First-principles data

As16Ba7CuFe8O44 (space group P1, triclinic) | r2SCAN+U (remark: the magnetic order is undecided) | maximum local magnetic moment 3.73 μB | magnetization 0.01 T | magnetic energy difference ΔE = E_other − EFM (lowest-energy other order) -155 meV per magnetic atom
TaMoO4 (tantalum molybdenum oxide) (space group Pbcn, orthorhombic) | HSE06 hybrid DFT | V/N 11.2 Å3/atom